[PBEsol (partly with r2SCAN force constants) + T-matrix and Boltzmann transport] 4H-SiC [P63mc], Ir on C's site, 4H polytype, quasi-cubic (k) C site, charge -1, Ir relaxed off the site, no free-carrier scattering, 1e20 defects/cm³, averaged over directions (remark: the same calculation in r2SCAN missed its lab check on dopants that give free carriers; the defect's scattering is probably a little low; from a small supercell, whose images affect the defect strongly): κph at 300 K for a 20 nm phonon-boundary scattering length = 22.5 W m-1 K-1, κph at 300 K for a 100 nm phonon-boundary scattering length = 43.0 W m-1 K-1, κph at 300 K for a 1000 nm phonon-boundary scattering length = 61.5 W m-1 K-1
[RPBE] single W adatom on the Ta(110) surface whose outermost layer is one-quarter Mg (remark: not checked against measurements; the adatom is metastable, as it's lower once it enters or rearranges the surface; the added element's arrangement is assumed): surface exchange barrier = 0.844 eV
[RPBE on r2SCAN geometries] Si_Ta substitutional defect in amorphous TaN, sample mean, one value per site (remark: not checked against measurements; a learned potential made the glass; only 2 sites gave a value; sites were chosen for an easy hop of the host's atom): binding energy of the solute–V_Ta pair at neighbouring sites (positive = bound) = 0.28 eV, vacancy-hop activation energy relative to Ta self-diffusion (migration barrier difference minus binding energy) = -1.19 eV
[harmonic transition-state theory on RPBE//rev-vdW-DF2] reaction SiF* + H* → HF* + Si* on Si-terminated ZrSi2(021) (axes c < a < b): log10 of the site-normalized forward rate constant in s⁻¹ at unit coverages, 200 °C = -11.3, log10 of the site-normalized forward rate constant in s⁻¹ at unit coverages, 300 °C = -7.0, log10 of the site-normalized forward rate constant in s⁻¹ at unit coverages, 400 °C = -4.0, log10 of the reverse rate constant in s⁻¹ at 300 °C, per site at unit coverages = 7.1